{"compound": "AgGe2Te3", "space_group": "C2/c", "system": "-1% biaxial strain in the (010) plane", "method": "r2SCAN meta-GGA", "density of states within about 0.4 eV of the Fermi level [states/eV per atom]": 0.419, "energy relative to the unstrained cell [meV/atom]": 1.791, "mean in-plane stress, positive in tension [GPa]": -0.999}
{"compound": "Y7In2Se3", "space_group": "C2/m, No. 12", "system": "-1.5% biaxial strain parallel to (001)", "method": "r2SCAN meta-GGA", "remark": "doubtful: the average over energy may be far from the value at the Fermi level itself, and can even change the other way", "density of states within about 0.4 eV of the Fermi level [states/eV per atom]": 0.761}
{"compound": "Ba2CoB2O6", "space_group": "R-3m", "method": "GGA-PBEsol", "remark": "doubtful: the average over energy may be far from the value at the Fermi level itself, and can even change the other way", "density of states within about 0.4 eV of the Fermi level [states/eV per atom]": 0.337}
{"compound": "SnGe6S2Se5", "space_group": "C2/m, No. 12", "method": "r2SCAN meta-GGA", "density of states within about 0.4 eV of the Fermi level [states/eV per atom]": 0.050}
{"compound": "Ta3MoSe8", "space_group": "Imm2", "system": "+0.5% uniaxial strain along [100]", "method": "rev-vdW-DF2", "density of states within about 0.4 eV of the Fermi level [states/eV per atom]": 0.614, "energy relative to the unstrained cell [meV/atom]": 0.189, "uniaxial stress, positive in tension [GPa]": 0.691}
{"compound": "CrAg5", "space_group": "C2/m", "method": "PBEsol+SOC", "density of states within about 0.4 eV of the Fermi level [states/eV per atom]": 0.384, "largest spin moment on one atom [μB]": 3.744, "largest orbital moment on one atom, in size [μB]": 0.027}
{"compound": "IrPd2", "space_group": "Pnma, No. 62", "method": "GGA-PBEsol", "density of states within about 0.4 eV of the Fermi level [states/eV per atom]": 1.458}
{"compound": "CoZr4N5", "space_group": "I4/m", "system": "spins ferromagnetic", "method": "r2SCAN+rVV10", "density of states within about 0.4 eV of the Fermi level [states/eV per atom]": 0.253, "spin polarisation near the Fermi level [%]": -8.34, "largest spin moment on one atom [μB]": 2.130}
{"compound": "Hf3ZrSe8", "space_group": "Pmmm", "method": "r2SCAN meta-GGA", "density of states within about 0.4 eV of the Fermi level [states/eV per atom]": 0.286}
{"compound": "IrIn2", "space_group": "Fddd, No. 70", "system": "+1.5% biaxial strain parallel to (001)", "method": "GGA-PBEsol", "density of states within about 0.4 eV of the Fermi level [states/eV per atom]": 0.545, "energy relative to the unstrained cell [meV/atom]": 5.916, "mean in-plane stress, positive in tension [GPa]": 3.154}
{"compound": "Pt7Ni", "space_group": "Fm-3m, No. 225", "system": "magnetic moments reversed on every other (111) plane", "method": "BEEF-vdW", "density of states within about 0.4 eV of the Fermi level [states/eV per atom]": 1.480, "largest spin moment on one atom [μB]": 0.766}
{"compound": "SbTeSe4", "space_group": "C2/m", "system": "R-3m order", "method": "r2SCAN+D3(BJ)", "density of states within about 0.4 eV of the Fermi level [states/eV per atom]": 0.315, "energy relative to the C2/c order [meV/atom]": -2.173}
{"compound": "CrWB4", "space_group": "P6/mmm", "method": "MS-PBEl", "density of states within about 0.4 eV of the Fermi level [states/eV per atom]": 0.371, "spin polarisation near the Fermi level [%]": 7.86, "largest spin moment on one atom [μB]": 2.209}
{"compound": "AuSbAs", "space_group": "P213", "system": "at 1 GPa", "method": "LDA+SOC", "density of states within about 0.4 eV of the Fermi level [states/eV per atom]": 0.414}
{"compound": "Fe3Ir8", "space_group": "C2/m, No. 12", "system": "shear strain of +3.38% between the [001] and [010] directions", "method": "r2SCAN meta-GGA", "density of states within about 0.4 eV of the Fermi level [states/eV per atom]": 0.769, "spin polarisation near the Fermi level [%]": 0.41, "largest spin moment on one atom [μB]": 3.197}
{"compound": "Sb3Ga3N5As", "space_group": "P3m1, No. 156", "system": "under 1 GPa", "method": "r2SCAN+D3(BJ)", "density of states within about 0.4 eV of the Fermi level [states/eV per atom]": 0.209}
{"compound": "Y6P2SbAs3", "space_group": "Cm, No. 8", "method": "BEEF-vdW", "density of states within about 0.4 eV of the Fermi level [states/eV per atom]": 0.142}
{"compound": "Sc4GeTe3", "space_group": "Cmmm, No. 65", "system": "Cmmm configuration", "method": "r2SCAN meta-GGA", "density of states within about 0.4 eV of the Fermi level [states/eV per atom]": 0.488}
{"compound": "FeCo4Pt6Ni", "space_group": "Pmm2, No. 25", "method": "DFT-LDA", "density of states within about 0.4 eV of the Fermi level [states/eV per atom]": 1.275, "spin polarisation near the Fermi level [%]": -37.61, "largest spin moment on one atom [μB]": 2.741}
{"compound": "Ba2SrY3Ag3Sn3", "space_group": "Imm2, No. 44", "system": "+1% biaxial strain parallel to (100)", "method": "GGA-PBEsol", "density of states within about 0.4 eV of the Fermi level [states/eV per atom]": 0.597, "energy relative to the unstrained cell [meV/atom]": 1.103, "mean in-plane stress, positive in tension [GPa]": 0.680}
{"compound": "Hf3Zr2RuN6", "space_group": "P3m1", "method": "SOGGA11", "density of states within about 0.4 eV of the Fermi level [states/eV per atom]": 0.351}
{"compound": "IrCoNi4Al6", "space_group": "I4mm, No. 107", "method": "GGA-PBEsol", "density of states within about 0.4 eV of the Fermi level [states/eV per atom]": 0.492, "shear modulus (Hill average) [GPa]": 81.61, "Young's modulus (Hill average) [GPa]": 213.7, "elastic constant C11 [GPa]": 326.7, "elastic constant C12 [GPa]": 73.94, "elastic constant C13 [GPa]": 157.9}
{"compound": "Hf2Ga3Si", "space_group": "Fddd", "method": "GGA-PBEsol", "density of states within about 0.4 eV of the Fermi level [states/eV per atom]": 0.657}
{"compound": "SnPt4S7Se3", "space_group": "P3m1, No. 156", "system": "under 6 GPa", "method": "r2SCAN+D3(BJ)", "density of states within about 0.4 eV of the Fermi level [states/eV per atom]": 0.133}